amorphous In-Ga mixed oxide with a molar In-to-Ga ratio of 1:2, In atom (bonded to 5 O; to 6 O without the defect; 2.06 Å from the defect) at an O vacancy (charge +2; the missing O was bonded to 1 In and 2 Ga; nearest metals Ga at 1.8 Å, In at 2.1 Å, Ga at 2.6 Å, Ga at 3.2 Å and In at 3.3 Å); r²SCAN (remark: not checked against measurements; a learned potential made the glass; includes a lasting rearrangement of the glass; without the cell's charged background, about 0.2 eV higher per unit of positive charge; with the core hole its sign may differ); initial-state indium 1s core-electron binding energy minus its mean value in the film without defects 0.61 eV; In 1s BE shift (initial state only, same atom, defective minus pristine) 0.42 eV
beta-Si3N4 (P63/m), C on Si's site next to Ti on Si's site, charge +1, spin 1/2, about C1 symmetry, nucleus: Si with 4 N at 1.72 to 1.73 Å, 1.72 Å from the atom with the most spin, the lower in isotropic coupling's size of 2 such; HSE (remark: the isotropic part lacks core polarization); isotropic HFCC of ²⁹Si 30.5 MHz; axial component b of the ²⁹Si hyperfine tensor (A∥ = a + 2b) 0.69 MHz
zinc-blende GaP (F-43m), Si on Ga's site next to a vacancy of Ga, charge +1, spin 3/2, about Cs symmetry, nucleus: P with 4 Ga at 2.36 to 2.37 Å, 6.7 Å from the atom with the most spin, mean of 2 alike; DD-PBE0 on HSE06 geometries (remark: the ground state is unsure; the isotropic part lacks core polarization); isotropic ³¹P hyperfine coupling constant 11.6 MHz; ³¹P dipolar HFC A_dip (A∥ = A_iso + 2A_dip) 6.32 MHz
Cr at the Rh/TiN coincidence phase boundary with (111) planes facing each other and Ti-terminated TiN, one solute atom per 1.00 nm², matched at 16:13 surface cells, rotated by 13.9°, TiN strained by -0.4% and -0.4%; RPBE (remark: the same calculation in r2SCAN missed its lab check; an idealized interface, with no sites tried inside the TiN; the conductor would break within itself first); change in ideal work of separation per segregant atom, Rice-Wang thermodynamic model, segregant on the Rh fracture surface (negative if embrittling) -0.35 eV